Simulation summary

[r²SCAN] InMg3 [Fm-3m]: density = 3.52 g/cm³, energy above competing phases = 53 meV/atom, cohesive energy = 1.94 eV/atom, states at Fermi level = 0.36 per eV per atom
[GGA-PBE] HfNZr [P3m1]: density = 9.77 g/cm³, energy above competing phases = 23 meV/atom, cohesive energy = 7.16 eV/atom, states at Fermi level = 1.02 per eV per atom